First-principles data

r²SCAN run on Ir3Au (R-3m) finished: bulk elastic modulus = 296 GPa
r²SCAN run on BaZr(BO₃)₂ (R3̄c) finished: bulk elastic modulus = 98 GPa
r²SCAN run on V₂SiO₅ (I4₁/amd) finished: bulk elastic modulus = 201 GPa
r²SCAN+rVV10 run on K₂BaBi₃O₉ (P3̄m1) finished: bulk elastic modulus = 126 GPa